DFT results

monoclinic TiMo3S6Se2 (Pm), neutral Ti antisite on the Mo site (Ti_Mo) (site 3 of 3), vs. pure elements, 24 atoms/cell | rVV10 | formation energy -0.5 eV
monoclinic InAlTe3(0 1 0) slab (Cc), 6.4 Å thick film | TASK | ionisation energy 5.6 eV
orthorhombic BaMg5Ga2(1 0 0) slab (Immm), 11.2 Å thick film | r2SCAN+SOC | vacuum work function 3.4 eV
tetragonal Y2PdGa (P4/mmm) | LDA | density of states within about 0.2 eV of the Fermi energy 0.575 states/eV per atom | mean Fermi velocity ⟨vF⟩ 4.048 10⁵ m/s
Zr4C2SO (C2/m) | PBEsol | density of states within about 0.4 eV of the Fermi energy 0.301 states/eV per atom
tetragonal Cs2NbBr2I4 (I4/mmm), neutral vacant Nb site (Va_Nb), vs. pure elements, 36 atoms/cell | r2SCAN | formation energy 4.3 eV
Y2Sb (Pnma), (110) surface, 7.6 Å film | r2SCAN | average nearest-neighbour interatomic distance 3.079 Å | vertical distance between the film's topmost and bottommost nuclei 6.721 Å | smallest interatomic separation 3.035 Å
AuCu3Al2 (I41/amd), (001) surface, 23.0 Å film | r2SCAN+rVV10 (remark: doubtful) | density of states within about 0.2 eV of the Fermi energy 0.244 states/eV per atom
Cd2Mn3O8 (C2/m) | HISS (remark: not the ground state) | net magnetic moment μ 0.7 μB per atom
monoclinic ordered CuAlS0.5Te1.5 (C2) | HSE06 | calculated maximum bandgap in the neighbourhood of the Fermi energy 2.058 eV | calculated highest occupied to lowest unoccupied eigenvalue gap 2.058 eV
FeNb2Te5S (Cm) | HSE06 | largest single-site spin moment (m_max) 3.047 μ_B
Zr4N5, (100) film, about 11 Å thick, with O for the outermost N | WC | calculated electronic band gap 0.0 eV
Nb2IrPd, (110) film, ~8 Å thick, outermost Nb replaced by Ta | r2SCAN | vacuum work function 4.3 eV
Au3Ag2 (P4/m), neutral Ag vacancy, 30-atom cell, Au-rich | PBEsol | formation energy 0.7 eV
tetragonal ScHfIr2(1 0 0) slab (I4/mmm), 8.8 Å thick film | BEEF-vdW | vacuum work function 4.4 eV
tetragonal V2S (P4/nmm) | mBEEF | density of states within about 0.4 eV of the Fermi energy 0.658 states/eV per atom
monoclinic KRhSe2 (C2/m) | SOGGA | compression modulus 60 GPa
monoclinic Ag2HgSiSe3Te(0 1 0) slab (Cm), 8.3 Å thick film | mBEEF (remark: doubtful: it includes the strain energy of another functional's geometry) | surface energy γ 0.2 J m-2
In2Ga4P5As (R3), S substituting for P (next to 4 Ga), 1 in 10 | HSE06 | calculated maximum bandgap in the neighbourhood of the Fermi energy 1.183 eV | calculated highest occupied to lowest unoccupied eigenvalue gap 0.000 eV
trigonal CsTlTe (P3m1), substitutional Hg on the Tl site (Hg_Tl), sublattice concentration 1/9 | r2SCAN | unit cell dimension a 5.042 Å | c 6.229 Å | ⟨d⟩ from the doped site to its 3 NNs 3.211 Å | relative change in mean atomic volume -1.426 %
SnGe (Cm), neutral Ge-on-Sn antisite (next to 3 Ge and 1 Sn), 36-atom cell, Ge-rich | LDA | formation energy 0.2 eV
SrAl2Ge2O8 (P-3) | DD-PBE0 | calculated maximum bandgap in the neighbourhood of the Fermi energy 7.835 eV | calculated highest occupied to lowest unoccupied eigenvalue gap 7.835 eV
Zr6RuSn2 (P-62m), neutral Sn vacancy, 27-atom cell | r2SCAN | density of states within about 0.4 eV of the Fermi energy 0.992 states/eV per atom
MnP-type WP(1 1 0) slab (Pnma), 8.4 Å thick film | HSE06 | density of states within about 0.2 eV of the Fermi energy 0.389 states/eV per atom